Calculated properties

crystal & theory & remark & result \\
\hline
TiO2-Al2O3-HfO2 glass (molar ratio 47.9:22.7:29.4) & r2SCAN+rVV10 & a learned potential made the glass & mean Born charge (Al) 3.12 e; mean Born charge (Hf) 4.95 e; mean Born charge (O) -2.30 e; mean Born charge (Ti) 4.64 e \\
In2O3-SiO2 glass (molar ratio 83.5:16.5) & r2SCAN+rVV10 & a learned potential made the glass & mean Born charge (In) 3.25 e; mean Born charge (O) -2.10 e; mean Born charge (Si) 3.26 e \\
Si44C26H24O6 glass (density 2.116 g/cm³) & r2SCAN+rVV10 & a learned potential made the glass & mean Born charge (C) -2.40 e; mean Born charge (H) -0.47 e; mean Born charge (O) -2.26 e; mean Born charge (Si) 1.97 e \\
HfO2-GeO2 glass (molar ratio 76:24) & r2SCAN+rVV10 & a learned potential made the glass & mean Born charge (Ge) 3.64 e; mean Born charge (Hf) 4.89 e; mean Born charge (O) -2.30 e \\
Al2O3-P2O5-B2O3 glass (molar ratio 52:27:21) & r2SCAN+rVV10 & a learned potential made the glass & mean Born charge (Al) 2.77 e; mean Born charge (B) 2.16 e; mean Born charge (O) -1.60 e; mean Born charge (P) 3.49 e \\
amorphous In50Sn29Al21 oxide & r2SCAN+rVV10 & a learned potential made the glass & mean Born charge (Al) 2.92 e; mean Born charge (In) 3.31 e; mean Born charge (O) -2.08 e; mean Born charge (Sn) 3.98 e \\
Se54Ge23Sb23 glass & r2SCAN+rVV10 & a learned potential made the glass & mean Born charge (Ge) 2.21 e; mean Born charge (Sb) 2.24 e; mean Born charge (Se) -1.89 e \\
In2O3-Al2O3 glass (molar ratio 62:38) & r2SCAN+rVV10 & a learned potential made the glass & mean Born charge (Al) 2.81 e; mean Born charge (In) 3.19 e; mean Born charge (O) -2.03 e \\
TiO2-WO3-SiO2-Nb2O5 glass (molar ratio 54.3:23.4:16:6.4) & r2SCAN+rVV10 & a learned potential made the glass & mean Born charge (Nb) 6.34 e; mean Born charge (O) -2.33 e; mean Born charge (Si) 4.15 e; mean Born charge (Ti) 5.20 e; mean Born charge (W) 5.91 e \\
Se59Sb41 glass & r2SCAN+rVV10 & a learned potential made the glass & mean Born charge (Sb) 3.04 e; mean Born charge (Se) -2.13 e \\
SiO2-MgO glass (molar ratio 55:45) & r2SCAN+rVV10 & a learned potential made the glass & mean Born charge (Mg) 2.02 e; mean Born charge (O) -1.68 e; mean Born charge (Si) 3.08 e \\
TiO2-Ta2O5 glass (molar ratio 75:25) & r2SCAN+rVV10 & a learned potential made the glass & mean Born charge (O) -2.59 e; mean Born charge (Ta) 6.51 e; mean Born charge (Ti) 5.13 e \\
Ge41Te39As20 glass & r2SCAN+rVV10 & a learned potential made the glass & mean Born charge (As) -0.38 e; mean Born charge (Ge) 1.77 e; mean Born charge (Te) -1.66 e \\
La0.5Zr0.5O1.17N0.39 glass & r2SCAN+rVV10 & a learned potential made the glass & mean Born charge (La) 4.19 e; mean Born charge (N) -3.26 e; mean Born charge (O) -2.70 e; mean Born charge (Zr) 4.66 e \\
amorphous Nb62La38 oxide & r2SCAN+rVV10 & a learned potential made the glass & mean Born charge (La) 4.46 e; mean Born charge (Nb) 5.52 e; mean Born charge (O) -2.42 e \\
Se64Si31Te5 glass & r2SCAN+rVV10 & a learned potential made the glass & mean Born charge (Se) -1.08 e; mean Born charge (Si) 2.19 e; mean Born charge (Te) 0.31 e \\
S36Sb33Ge31 glass & r2SCAN+rVV10 & a learned potential made the glass & mean Born charge (Ge) 1.73 e; mean Born charge (S) -2.40 e; mean Born charge (Sb) 0.96 e \\
amorphous Ge25As24Te51 & r2SCAN+rVV10 & a learned potential made the glass & mean Born charge (As) 0.36 e; mean Born charge (Ge) 1.94 e; mean Born charge (Te) -1.11 e \\
La2O3-HfO2 glass (molar ratio 85.2:14.8) & r2SCAN+rVV10 & a learned potential made the glass & mean Born charge (Hf) 4.72 e; mean Born charge (La) 4.07 e; mean Born charge (O) -2.68 e \\
HfO2-TiO2-MgO glass (molar ratio 57:23:20) & r2SCAN+rVV10 & a learned potential made the glass & mean Born charge (Hf) 5.01 e; mean Born charge (Mg) 2.22 e; mean Born charge (O) -2.42 e; mean Born charge (Ti) 4.59 e \\
amorphous Zr38Nb33Hf29 oxide & r2SCAN+rVV10 & a learned potential made the glass & mean Born charge (Hf) 5.28 e; mean Born charge (Nb) 5.96 e; mean Born charge (O) -2.55 e; mean Born charge (Zr) 5.34 e \\
In2O3-ZnO glass (37.9 mol% In2O3, balance ZnO) & r2SCAN+rVV10 & a learned potential made the glass & mean Born charge (In) 3.19 e; mean Born charge (O) -2.13 e; mean Born charge (Zn) 2.14 e \\
Al2O3-TiO2 glass (molar ratio 60:40) & r2SCAN+rVV10 & a learned potential made the glass & mean Born charge (Al) 2.96 e; mean Born charge (O) -2.03 e; mean Born charge (Ti) 4.36 e \\
amorphous Si-Al-Zr-O-N (cation ratio Si:Al:Zr = 58:30:12, N/(N+O) = 0.35) & r2SCAN+rVV10 & a learned potential made the glass & mean Born charge (Al) 2.84 e; mean Born charge (N) -2.33 e; mean Born charge (O) -1.98 e; mean Born charge (Si) 3.26 e; mean Born charge (Zr) 4.51 e \\